| compound | space group | theory | result |
|---|---|---|---|
| NaGdTiO4 (sodium gadolinium titanium oxide) | #57 | PET-OMat corrected by r²SCAN, by classical dynamics | activation energy of sodium self-diffusion with 2% vacancies on the sodium sublattice from molecular dynamics with a DFT-corrected interatomic potential 0.49 eV |
| Na5WSbSe2S6 | #3 | PET-MAD corrected by r²SCAN, by classical dynamics | activation energy of sodium self-diffusion with 2% vacancies on the sodium sublattice from molecular dynamics with a DFT-corrected interatomic potential 0.12 eV; base-10 logarithm of the sodium tracer diffusivity D* (or its upper bound) at 600 K and 2% vacancies on the Na sublattice, by MD using a DFT-corrected machine-learning potential -4.74 cm²/s; log Na-ion conductivity (or upper bound) at 600 K with 2% Na vacancies 0.21 log₁₀ of S/cm |